Simulation summary

## CsRbOsO4 (I-4), (100) surface, 6.6 Å film
r2SCAN results
surface energy: 0.2 J/m²